Crystal	Space group	Theory	Remark	Net moment [μB/atom]
Fe2Pd5	I4/mmm, tetragonal	r²SCAN	the magnetic order is undecided	1.14
La4SiO2	Cmcm, orthorhombic	r²SCAN	the magnetic order is undecided	0.00